Simulation summary

Formula; Symmetry; System; Functional; Remark; Result
Al₄Ga₂N₃As₃; P3m1; Si substitutional on Al (next to 4 As), on 1 of 12 sublattice sites; DFT (r2SCAN); -; D(E) averaged from about 0.4 eV below to about 0.4 eV above EF 0.114 states/eV per atom
CaAsSe₃; P1; C substitutional on As (site 1 of 2), on 1 of 6 sublattice sites; hybrid DFT (HSE06); -; "calculated gap between the highest occupied and lowest unoccupied levels 0.783 eV; total magnetization of the cell 1 μB; highest spin magnetic moment among all atomic sites 0.260 μB"
orthorhombic lanthanum vanadite (100); -; film thickness 5.5 Å; hybrid DFT (HSE06); "not the ground state; doubtful"; electron affinity 2.1 eV
CmPd3; Pm-3m; (111) surface, 7.1 Å film; hybrid DFT (HSE06); not the ground state; "D(E) averaged from about 0.2 eV below to about 0.2 eV above EF 0.223 states/eV per atom; DOS spin polarization near EF 16.09 %; highest spin magnetic moment among all atomic sites 6.835 μB"
Cu₂Hf (101̄1); P6/mmm; film thickness 11.2 Å; optB86b-vdW; doubtful: it includes the strain energy of another functional's geometry; γ_surf 1.9 J/m²
Nb3WV2C6; Pm; neutral Nb vacancy (site 3 of 3), 24-atom cell, from the pure elements; r2SCAN+SOC; doubtful: it includes the strain energy of another functional's geometry; formation enthalpy 4.1 eV
LaScNiP2; P63mc; -; PBEsol+DMFT; -; "maximum dynamically screened moment of a d shell in the paramagnetic state 0.000 μB; largest instantaneous d-electron local moment 1.001 μB"
Sr2MnBiO6; C2/m; -; AM05; -; "D(E) averaged from about 0.4 eV below to about 0.4 eV above EF 0.211 states/eV per atom; DOS spin polarization near EF 20.29 %; highest spin magnetic moment among all atomic sites 2.780 μB"
anticotunnite magnesium silicide (001); -; film thickness 4.0 Å; DFT-PBEsol; -; E_vac − EF 3.1 eV
NbRhO₄; -; (001)-oriented film, thickness: approx. 13 Å, indexing: ordered cell, substitution: Se for outermost O; HISS+SOC; -; calculated smallest valence-to-conduction band gap at the same k-point 1.490 eV
ZrHfS₂Se₂; Cm; 2D form, 3 monolayers; sX-LDA; -; calculated band gap 1.0 eV
Pt₄HfScSi₂; Amm2; neutral Si-on-Pt antisite defect (site 1 of 2), 32-atom host supercell; r2SCAN+SOC; -; D(E) averaged from about 0.4 eV below to about 0.4 eV above EF 0.334 states/eV per atom